Computed values

Q: What does GGA-PBEsol give for CsSbSeTe (No. 160)?
A: The average electron effective mass is 0.15 m0.

Q: What does TASK give for GeIBr2 (C2/m) (remark: doubtful)?
A: The average electron effective mass is 2.80 m0.